First-principles data

ordered Ge₀.₇Si₀.₃ (R3m, rhombohedral), neutral Va_{Si} defect (site 2 of 3), Si-rich case, periodic cell with 30 atoms by SevenNet-l3i5 (machine-learned potential) → defect formation enthalpy ΔHf 2.07 eV
CdSiCl₆ (R3, rhombohedral), atomically thin sheet, number of layers: 1 by LDA → conduction band minimum below the vacuum level 3.84 eV
BaSnGe₂ (001) surface (Cmcm, orthorhombic), 10.4 Å slab by r2SCAN → electronic DOS g(EF) 0.156 states/eV per atom
In5GaAs2N4 (Cm) by r2SCAN (remark: doubtful: it includes the strain energy of another functional's geometry) → In₅GaAs₆–In₅GaN₆ mixing energy (Cm endmembers as reference) 125.3 meV per atom
Ge₂N₂O (110) surface (Cmc2₁, orthorhombic), 19.7 Å slab by RPBE → conduction band minimum below the vacuum level 4.31 eV
HfZrTi₂N₄ (100) surface (I4/mmm, tetragonal), 4.4 Å slab by PBE → electron work function 1.95 eV
WCrO₆ (P4/n, tetragonal), atomically thin sheet, number of layers: 1 by rev-vdW-DF2 → energy of cleavage 0.43 J/m^2
W4Re3 (I4mm) by vdW-DF-cx → DOS near EF (about ±0.4 eV) 0.751 states/eV per atom
pilsenite (Bi₄Te₃) (R3̄m, rhombohedral), P_{Te} defect (3-fold site), 1 in every 12 substituted by PBE+D3(BJ) → energy of substitution 0.87 eV
Mg3NH3 (Pm-3m), neutral N vacancy, 56-atom cell by PBEsol → average outward displacement of the defect's nearest neighbors 0.024 Å, maximum displacement of a host atom from its unrelaxed position 0.043 Å
InAs (110) surface, 10.9 Å slab by r2SCAN → IP 5.11 eV; vs expt.: ionisation energy = 5.31 eV (single crystal, (110) face, 2.5e+15 carriers per cm³, 300 K, photoelectric emission)
Mg₃P₂ (Pn3̄m, cubic) by PW91 → formation energy -0.55 eV atom⁻¹; vs expt.: Mg3P2 (Ia-3): formation enthalpy = -464.6 kJ/mol, or -0.9631 eV/atom (298 K, relative to white phosphorus)
rock-salt TaC by PBEsol → DOS near EF (about ±0.2 eV) 0.313 states/eV per atom, ⟨vF⟩ 9.602 10⁵ m/s
ordered W₀.₅Mo₀.₅ (Imma, orthorhombic) by EAM (force field) → average volume per atom 15.9 Å³/atom
PtCu₂ (100) surface (C2/m, monoclinic), 15.8 Å slab by PBE → electron work function 4.90 eV
HfAlN (Pmn2₁, orthorhombic), C_{N} defect, C doping level: 25% by r2SCAN → DOS near EF (about ±0.4 eV) 0.152 states/eV per atom
Pt₂S₂SeTe (010) surface (Cm, monoclinic), 3.8 Å slab by LDA → IP 5.03 eV
ordered KBr₀.₅I₀.₅ (110) surface (P4/mmm, tetragonal), 14.8 Å slab by PBE+rVV10L → conduction band minimum below the vacuum level 2.07 eV
TiO₂ (Pnma, orthorhombic), Nb_{Ti} defect, 1 in every 8 substituted by PET-OMat-S (machine-learned potential) → energy of substitution 1.84 eV
Hf₂S₂SeTe (P3m1, trigonal), neutral Liᵢ defect, 24-site supercell by LDA → DOS near EF (about ±0.4 eV) 0.299 states/eV per atom
AuAl (010) surface (P2₁/m, monoclinic), 5.2 Å slab by PBEsol → DOS near EF (about ±0.4 eV) 0.316 states/eV per atom
CuSe (Pmmn, orthorhombic), atomically thin sheet, number of layers: 2 by r²SCAN+rVV10 → DOS near EF (about ±0.2 eV) 0.403 states/eV per atom
K3NaH4 (Pm-3m) by PET-OMAD-S (machine-learned potential) (remark: doubtful: the cell and its end members may not have kept one structure) → NaH–KH mixing energy (Fm3̄m endmembers as reference) 30.15 meV per atom
CdI2-type FeI₂ by LDA (VWN) (remark: not the ground state) → magnetic moment 1.33 μB/atom